Calculated properties

orthorhombic IrPtGe$_2$ (#26), under biaxial strain of -3.6% in the (010) plane, other dimensions fixed / DFT-PBE / mean distance to the nearest neighbour: 2.454 Å / shortest distance from Ge to its first shell of neighbours: 2.446 Å / longest distance from Ge to its first shell of neighbours: 2.870 Å
In2GaBi3 (C222), +1.6% biaxial strain in the (100) plane, other dimensions held / DFT-PBEsol / mean distance to the nearest neighbour: 3.059 Å / shortest distance from In to its first shell of neighbours: 3.068 Å / longest distance from In to its first shell of neighbours: 3.898 Å
TaSbBr, 2D form, cell parameters taken from TaAsBr / DFT-PBE / mean distance to the nearest neighbour: 2.771 Å / height between the outermost atoms: 3.914 Å / mean distance from the Sb site to its 3 nearest neighbours: 2.939 Å
SnBiSbTe$_4$, 2D form, strained +3% along both in-plane axes / DFT-PBEsol / mean distance to the nearest neighbour: 3.089 Å / height between the outermost atoms: 10.76 Å / shortest distance from Bi to its first shell of neighbours: 3.063 Å / longest distance from Bi to its first shell of neighbours: 3.259 Å
trigonal Si$_3$Ge$_2$Sn (#156), under biaxial strain of +1% in the (0001) plane, other dimensions fixed / DFT-r2SCAN / mean distance to the nearest neighbour: 2.420 Å / shortest distance from Si to its first shell of neighbours: 2.345 Å / longest distance from Si to its first shell of neighbours: 2.539 Å
monoclinic NaLiNbO$_2$ (#8), cell parameters taken from NaLiVO$_2$ / DFT-PBE / mean distance to the nearest neighbour: 2.113 Å / mean distance from the Nb site to its 6 nearest neighbours: 2.210 Å
tetragonal ordered In$_{0.75}$Ga$_{0.25}$Se (#121), cell parameters taken from In$_3$GaTe$_4$ / DFT-PBEsol / mean distance to the nearest neighbour: 2.735 Å / mean distance from the Se site to its 2 nearest neighbours: 2.560 Å
Mn3PdN (Pm-3m), on the lattice of Mn3NiN / DFT (LDA) / mean distance to the nearest neighbour: 1.964 Å / mean distance from the Pd site to its 12 nearest neighbours: 2.564 Å